DFT results

Ir5 cluster on Ir(111), lowest form found, unreacted with the surface
functional: RPBE
remark: the same calculation in r2SCAN+rVV10 missed its lab check
cluster binding energy per atom vs. separated adatoms on the surface (positive = bound): 0.74 eV
energy per atom relative to the bulk metal: 1.06 eV
binding energy per atom relative to free atoms (positive = bound): 5.47 eV
binding energy relative to separate adsorbed clusters of 3 and 2 atoms (positive if bound): 1.31 eV

CsCl-type RuSi [Pm-3m, no. 221]
functional: r2SCAN + spin-orbit coupling + Boltzmann transport
remark: the same calculation in r2SCAN missed its lab check
phonon contribution to the electrical resistivity at 295 K: 4.55 μΩ·cm
phonon contribution to the electrical resistivity at 373 K: 5.99 μΩ·cm
phonon contribution to the electrical resistivity at 673 K: 11.3 μΩ·cm

free pair of neutral aluminum and bismuth atoms, lowest electronic state found, classical scattering by the repulsive part of the potential, by centre-of-mass energy
functional: scalar-relativistic Hartree-Fock
remark: not checked against measurements
transport cross-section σ<sub>tr</sub> at E = 100 eV: 4.29 Å²
transport cross-section σ<sub>tr</sub> at E = 300 eV: 2.61 Å²
transport cross-section σ<sub>tr</sub> at E = 1000 eV: 1.37 Å²
transport cross-section σ<sub>tr</sub> at E = 3000 eV: 0.678 Å²

Hf(NMe2)4 adsorbed on bare InP(110), coverage 0.68 per nm², intact
functional: HSE06-D3//r2SCAN+rVV10
remark: the same calculation in r2SCAN+rVV10 missed its lab check
adsorption energy (negative if bound): -2.30 eV

amorphous ternary oxide containing indium and gallium in a mole ratio of 3 to 1, O atom (bonded to 4 In at 2.11 to 2.45 Å), defect-free, quenched sample 2
functional: r2SCAN meta-GGA
remark: such values missed their lab check; a learned potential made the glass
C_Q(¹⁷O): 2.54 MHz
η (EFG): 0.38

Al<sub>2</sub>O<sub>3</sub>/Si(001) stack, Si dangling bond (backed by three Si) (charge +1; 1.0 Å into the Si from the interface; nearest its centre are Si at 0.0 Å, Si at 2.3 Å and Si at 2.3 Å) in a stack
functional: PBEsol on HSE06 geometries
remark: atoms' shifts narrowly missed their lab check; one small model of the interface
defect-induced ΔE<sub>B</sub>(Si 2p) (initial state, averaged over 2 atoms 3.5 Å from the defect center): 0.36 eV
initial-state shift in the 2p binding energy of one silicon atom caused by the defect centered 3.7 Å away: 0.31 eV
initial-state Si 2p binding-energy shift caused by the defect (mean over 2 atoms 4.0 Å from the defect's centre, the 3rd highest in value of 3 sorts there): 0.30 eV
change in Si 2p binding energy on introducing the defect (initial-state model, single-atom value, 2nd highest among 3 kinds of site 4.0 Å from the defect centre): 0.37 eV
initial-state contribution to the defect-induced Si 2p binding-energy shift ΔE<sub>B</sub> of an individual atom 4.0 Å from the defect center (algebraically largest of 3 distinct shifts at that distance): 0.43 eV
initial-state shift in the 1s binding energy of one oxygen atom caused by the defect centered 4.1 Å away: 0.39 eV

Al3Sc [Pm-3m], free-standing 0.47 nm diameter [110] nanowire, 6 atoms per repeat, as Al4Sc2
functional: r2SCAN meta-GGA
broken-bond fraction of the ideal bulk-truncated structure (bulk bonds ≤ 3.47 Å): 56 %
proportion of under-coordinated atoms in the unrelaxed, as-cut geometry: 100 %

α-cristobalite SiO<sub>2</sub>(101) with a single-silanol density of 4.9 nm⁻², band of the rock of CH3 bonded to O (6 modes per cell) at the reacting site after the step O-H* + Hf(OMe)4 → O-Hf(OMe)3* + MeOH, 1.6 nm² cell
functional: r2SCAN+rVV10
remark: such values missed their lab check in r2SCAN+rVV10; the product may have lower forms
ω<sub>harm</sub> (intensity-weighted mean): 1184 cm-1
harmonic vibrational frequency upon H-to-D isotopic substitution: 916 cm-1